With HISS, we obtain for substitutional N at the O site in amorphous InGaZnO₄ (at an O site originally bonded to Ga at 1.85 Å, Zn at 2.05 Å, In at 2.16 Å, In at 2.55 Å) (remark: a learned potential made the glass; not checked against measurements, and a related check on crystals missed; one site in one model) a reaction energy of filling the O vacancy (negative if favourable) (from ½N2, charge 0 when empty and -1 when filled, Fermi level at the conduction band minimum) of -0.61 eV and a reaction energy of filling the O vacancy (negative if favourable) (from ½N2, charge +2 when empty and -1 when filled, Fermi level at the conduction band minimum) of -1.37 eV.